{"compound": "ordered In0.25Ga0.75Se0.25S0.75", "space_group": "P3m1", "system": "neutral Se vacancy, 32-atom supercell, elemental reference states", "method": "MACE-MPA-0+D3(BJ) (machine-learned potential)", "formation energy [eV]": 2.7}
{"compound": "MnFeNi", "space_group": "P3m1", "system": "neutral Fe vacancy, 27-atom cell, from the pure elements", "method": "MACE-MPA-0 (machine-learned potential)", "formation energy [eV]": 1.5}
{"compound": "GaAl2PAs2", "space_group": "P3m1", "system": "neutral As vacancy (next to 4 Al), under +1.5% of biaxial strain in the (0001) plane (on the ordered crystal's own axes), 24-atom cell, from the pure elements", "method": "DFT (r2SCAN)", "remark": "doubtful: it includes the strain energy of another functional's geometry", "formation energy [eV]": 4.6}
{"compound": "3C-SiC", "space_group": "F-43m", "system": "neutral H interstitial, 54-atom cell, C-rich", "method": "PBEsol+D3(BJ)", "remark": "doubtful: it includes the strain energy of another functional's geometry", "formation energy [eV]": 2.1}
{"compound": "In3P2As", "space_group": "Imm2", "system": "neutral P-on-In antisite (next to 1 As and 3 P), 30-atom supercell, elemental reference states", "method": "DFT (r2SCAN)", "remark": "doubtful: it includes the strain energy of another functional's geometry", "formation energy [eV]": 2.8}
{"compound": "Sn2ZrBa3O9", "space_group": "P4/mmm", "system": "neutral interstitial Li atom, 30-atom supercell, elemental reference states", "method": "DFT-PBEsol", "formation energy [eV]": 0.9}
{"compound": "WTaN2", "space_group": "Pmm2", "system": "neutral W vacancy, 32-atom supercell, elemental reference states", "method": "PET-OMat-S (machine-learned potential)", "formation energy [eV]": -1.4}
{"compound": "GeIn2Te4", "system": "neutral Te vacancy (6-fold site) in a sheet, 28-atom supercell, elemental reference states", "method": "DFT (r2SCAN)", "remark": "doubtful: the cell's symmetry or starting geometry may have kept it from a lower structure", "formation energy [eV]": 1.2}
{"compound": "ordered Sc0.6In0.4N", "space_group": "C2/m", "system": "neutral N vacancy (next to 3 In and 3 Sc), 30-atom supercell, elemental reference states", "method": "MACE-MPA-0+D3(BJ) (machine-learned potential)", "formation energy [eV]": 2.3}
{"compound": "ordered Hf0.25Ti0.75O2", "space_group": "C222", "system": "neutral Ti interstitial, 36-atom supercell, elemental reference states", "method": "DFT (r2SCAN)", "remark": "doubtful: it includes the strain energy of another functional's geometry", "formation energy [eV]": -0.3}
{"compound": "NbWSe3Te", "space_group": "P3m1", "system": "neutral Nb-on-Te antisite, 24-atom cell, from the pure elements", "method": "DFT (LDA)", "remark": "doubtful: it includes the strain energy of another functional's geometry", "formation energy [eV]": 1.9}
{"compound": "In4N3P", "space_group": "P-43m", "system": "neutral P vacancy, 32-atom cell, from the pure elements", "method": "DFT (r2SCAN)", "formation energy [eV]": 1.3}